crystal, symmetry, method, softest optical mode frequency at q = 0 (negative if unstable) [cm^-1]
ordered Cd0.75Hg0.25Se0.625Te0.375, "P3m1, #156", PET-OMat-S+D3(BJ) (machine-learned potential), 12.45